First-principles data

Formula & Case & Functional & Remark & Result \\
\hline
Si(100)-(2×1), with one H on each dimer atom & C atom (in C3H7Cl2Si; bonded to 2 H, C and Si) of the adsorbed product of the step Si-H* + Si(nPr)Cl3 → Si-Si(nPr)Cl2* + HCl, coverage 0.85 per nm² & r2SCAN+rVV10 & the product may have lower forms & interatomic distance between bonded C and H atoms 1.10 Å; interatomic distance between bonded C atoms 1.53 Å; interatomic distance between bonded C and Si atoms 1.86 Å; height along the surface normal, measured from the adsorbate-free slab's topmost heavy atom 3.0 Å \\
surface-hydroxylated m-HfO$_2$($\bar{1}$11) (2.3 OH_t and 2.3 OH_br per nm²) & C atom (bonded to 2 H, C and Si) of intact adsorbed (3-aminopropyl)triethoxysilane, surface coverage 0.76 nm⁻² & r2SCAN+rVV10 & partly dissociated, with a bond stretched by over 18%; a bond of the surface opens & interatomic distance between bonded C and H atoms 1.10 Å; interatomic distance between bonded C atoms 1.53 Å; interatomic distance between bonded C and Si atoms 1.93 Å; height along the surface normal, measured from the adsorbate-free slab's topmost heavy atom 1.5 Å \\
amorphous Al2O3 with 7.2 OH per nm² & C atom (in C12H33HfN4; bonded to 3 H and C; 3.8 Å above the adsorbate-free surface's top heavy atom; one of 3 alike) of reacted Hf(NEtMe)4 (turned into C12H33HfN4 (with H from the slab, on O)), coverage 0.45 per nm² & r2SCAN+rVV10 & one small patch, and a learned potential made the glass; the surface is metastable, as it has a lower form; other products may be lower & interatomic distance between bonded C and H atoms 1.09 Å; interatomic distance between bonded C atoms 1.52 Å \\
F-terminated amorphous SiO$_2$ (4.1 F nm⁻²) & C atom (in C3H6O; bonded to 3 H and C; C-C 1.51 Å) of reacted acetone (inserted into a surface Si-O bond), surface coverage 0.69 nm⁻² & r2SCAN+rVV10 & one small patch, and a learned potential made the glass; the surface is metastable, as it has a lower form; other products may be lower & interatomic distance between bonded C and H atoms 1.09 Å; height along the surface normal, measured from the adsorbate-free slab's topmost heavy atom 0.2 Å \\